First-principles data

Formula & System & Method & Remark & Mean F-Au ICOHP (added F bonded to 2 Au, with at least one of those over 0.6 Å above it) [eV] & Mean F-Au bond order ICOBI (added F bonded to 2 Au, with at least one of those over 0.6 Å above it) \\
\hline
initially bare Au(100), after adsorbing 23.8 F per nm² & 1.34 nm² cell & r2SCAN+rVV10 & a rebuilt layer, which a real surface needn't reach; from a provisional projection & -1.92 & 0.24 \\